Simulation summary

Q: What does r2SCAN meta-GGA give for La₃Rh₂Ge₇ [Cmmm, no. 65]?
A: The states at the Fermi level per eV per atom of its element (La 5d) is 0.48, the states at the Fermi level per eV per atom of its element (La 4f) is 0.11, the states at the Fermi level per eV per atom of its element (Rh 4d) is 0.55, the states at the Fermi level per eV per atom of its element (Ge 4s) is 0.052 and the states at the Fermi level per eV per atom of its element (Ge 4p) is 0.36.